Simulation summary

MoOF3 adsorbed on the Mo (110) facet by rev-vdW-DF2 => zero-point energy change on adsorption 0.04 eV, net Bader charge on the adsorbate -1.30 e, work function change on adsorption (one adsorbate per 1.12 nm²) 0.50 eV, highest harmonic wavenumber of the adsorbate 664 cm-1
cyclo-C(CH2CH3)CH2CH2CH2CH2CH adsorbed on Ru(10-11) by rev-vdW-DF2 => zero-point energy change on adsorption -0.1 eV, net Bader charge on the adsorbate -0.23 e, work function change on adsorption (one adsorbate per 0.93 nm²) -1.31 eV, highest harmonic wavenumber of the adsorbate 3011 cm-1